BaSr3F8 (space group Pm-3m) / DFT (LDA) / K_0: 85 GPa